When Cu_Ni (site 2 of 5) in MnFe5CoNi5 (space group #99) (5% Cu) is calculated with PBEsol, the density of states within about 0.4 eV of the Fermi energy is 0.995 states/eV per atom, the spin polarization near the Fermi level is -8.04 %, the total spin magnetic moment of the cell is 63.16 μ_B and the max. atomic spin moment m_s is 2.538 μ_B.

We ran HSE03 on YZr2Cu9 (space group R-3m) (remark: doubtful: the average over energy may be far from the value at the Fermi level itself, and can even change the other way) and found that its density of states within about 0.4 eV of the Fermi energy is 0.560 states/eV per atom.

When Ni_Al in Au5Ag5Al2 (space group #12) (1 in 6) is calculated with r2SCAN+rVV10, the density of states within about 0.4 eV of the Fermi energy is 0.290 states/eV per atom.

When Pd9Sn2Pb (space group #164) is calculated with PBEsol, the density of states within about 0.4 eV of the Fermi energy is 0.459 states/eV per atom and the mixing energy relative to Pd3Sn and Pd3Pb in the Pm-3m structure is 1.893 meV atom⁻¹.

When NiCu6Ru2 (space group #71) is calculated with r2SCAN, the density of states within about 0.4 eV of the Fermi energy is 0.918 states/eV per atom and the mixing energy relative to NiCu8 and NiRu8 in the I4/mmm structure is 205.2 meV atom⁻¹.

We ran LDA on W2Pt6CuAg3 (space group I4mm) and found that its density of states within about 0.4 eV of the Fermi energy is 0.643 states/eV per atom.

When O_N (next to 6 Nb) in HfTa2Nb3N6 (space group #187) (1 in 24) is calculated with r2SCAN, the density of states within about 0.4 eV of the Fermi energy is 0.190 states/eV per atom.

When Mg_Cu in Cu3SbS4 (space group #215) (1 in 12) is calculated with BEEF-vdW, the density of states within about 0.4 eV of the Fermi energy is 0.321 states/eV per atom.

We ran r2SCAN+D3(BJ) on a neutral Te vacancy (6-fold site) in BiSb2Te4 (space group R-3m) (28-atom cell) and found that its density of states within about 0.4 eV of the Fermi energy is 0.174 states/eV per atom.

When MnNi3Se4 (space group P-43m) is calculated with HSE06 (remark: doubtful: the average over energy may be far from the value at the Fermi level itself, and can even change the other way), the density of states within about 0.4 eV of the Fermi energy is 0.385 states/eV per atom.

We ran optB88-vdW on Mg5Si3 (space group #140) and found that its density of states within about 0.4 eV of the Fermi energy is 0.330 states/eV per atom.

When antiperovskite Sc3InN (space group #221) is calculated with PBEsol, the density of states within about 0.4 eV of the Fermi energy is 0.452 states/eV per atom.

We ran PBEsol on Ti6Zn5CoN2 (space group Imma) (far pair) and found that its density of states within about 0.4 eV of the Fermi energy is 0.756 states/eV per atom and its energy change ΔE on forming the pair from isolated defects is -0.038 eV.

When W_Sc (3-fold site) in Sc4GaN3 (space group #194) (3.12% W) is calculated with HSE06, the density of states within about 0.4 eV of the Fermi energy is 0.154 states/eV per atom.

When NbAu2 (space group P6/mmm) is calculated with r2SCAN, the density of states within about 0.4 eV of the Fermi energy is 0.343 states/eV per atom.

When Fe substituting for Mn in TiMo2Mn (space group F-43m) (1 in 8) is calculated with HSE06, the density of states within about 0.4 eV of the Fermi energy is 0.638 states/eV per atom.

When Pt_Si (12-fold site) in C49 titanium disilicide (1 in 20) is calculated with PBEsol, the density of states within about 0.4 eV of the Fermi energy is 0.366 states/eV per atom.

We ran HSE06 on LaAgCuGe2 (space group #119) and found that its density of states within about 0.4 eV of the Fermi energy is 0.221 states/eV per atom.

We ran HSE06 on Zn_Ga in SrIn6Ga2 (space group #123) (1 in 8) and found that its density of states within about 0.4 eV of the Fermi energy is 0.387 states/eV per atom.

When Hf substituting for Ta (13-fold site) in Ta3Mn (space group P4/mmm) (1 in 24) is calculated with r2SCAN+SOC, the density of states within about 0.4 eV of the Fermi energy is 0.699 states/eV per atom.

When MgV4AlC2 (space group #187) is calculated with v2-sregTM, the density of states within about 0.4 eV of the Fermi energy is 0.636 states/eV per atom.

When Sc_Ti in TiMo3 (space group #225) (1 in 8) is calculated with AM05, the density of states within about 0.4 eV of the Fermi energy is 0.850 states/eV per atom.

We ran HSEsol on WRuCo2 (space group #123) and found that its density of states within about 0.4 eV of the Fermi energy is 0.312 states/eV per atom.

When Sr2Pd4As3 (space group #5) is calculated with PBEsol, the density of states within about 0.4 eV of the Fermi energy is 0.426 states/eV per atom.